DFT results

| Crystal | Symmetry | Case | Theory | Remark | Calculated band-gap energy [eV] | observed |
|---|---|---|---|---|---|---|
| (111)-oriented Se surface | No. 221 | 6.4 Å thick film | DFT (PBEsol) | - | 0.00 | bulk Se (P3121): band gap 1.8 eV (298 K) |
| CaAg2GeF8 | Cmmm | (010) surface, 11.4 Å film | r²SCAN+SOC | - | 2.39 | - |
| Zr₃RhCo₂Ga₃ | - | (101̄0) slab, around 12 Å in thickness, indices relative to the ordered structure's axes | hybrid DFT (HSE06) | - | 0.00 | - |
| La₂Ni₃PtSi₃Ge | No. 115 | - | HISS | - | 0.00 | - |
| BeZn2Te3 | P3m1 | (11-20) surface, 6.3 Å film | hybrid DFT (HSE06) | - | 2.25 | - |
| Ta4W | I4/m | (100) surface, 10.9 Å film | DFT (r2SCAN) | - | 0.00 | - |
| (010)-oriented PdCu₅Zn₆ surface | No. 65 | 11.4 Å thick film | HISS | - | 0.00 | - |
| Hg₂MgBe₂Se₃Te₂ | No. 8 | - | M06-2X | - | 3.58 | - |
| HfTe₃Se | No. 40 | - | hybrid DFT (HSE06) | - | 0.00 | - |
| (100)-oriented LaRu₂GeP surface | No. 107 | 6.2 Å thick film | hybrid DFT (HSE06) | - | 0.00 | - |
| (010)-oriented Ba₂CaAg₂S₄ surface | No. 12 | 8.1 Å thick film | DFT (PBEsol) | - | 1.04 | - |
| La₆CSb₂ | No. 225 | - | DFT (r2SCAN) | - | 0.00 | - |
| Hg₂Zn₃S₄Se | No. 119 | - | hybrid DFT (HSE06) | - | 1.63 | - |
| (112̄0)-oriented YCuS₂ surface | No. 156 | 7.7 Å thick film | GW (G0W0 from PBE) | - | 2.98 | - |
| (110)-oriented InAlBi₂ surface | No. 122 | 4.6 Å thick film | sX-LDA | - | 1.04 | - |
| Rb₂InBiI₆ | No. 146 | - | r²SCAN0 | - | 2.28 | - |
| BaVS3 | Cmc21 | (110) surface, 23.0 Å film | hybrid DFT (HSE06) | doubtful | 0.45 | - |
| AuAg₂In₄ | No. 2 | - | hybrid DFT (HSE06) | - | 0.00 | - |
| (110)-oriented MgYPdAg surface | No. 216 | 12.0 Å thick film | hybrid DFT (HSE06) | - | 0.00 | - |
| RbO₄I | No. 88 | - | hybrid DFT (HSE06) | doubtful: two programs disagree under PBEsol | 4.72 | - |
| InGaAl₂P₄ | No. 121 | - | HSE12 | - | 2.57 | - |
| WNbVCrC₃ | No. 6 | - | HSEsol | - | 0.00 | - |
| HfGe₂SiO₈ | No. 71 | - | LAK | - | 3.39 | - |
| (010)-oriented CsBeBr₃ surface | No. 36 | 7.1 Å thick film | hybrid DFT (HSE06) | - | 5.71 | - |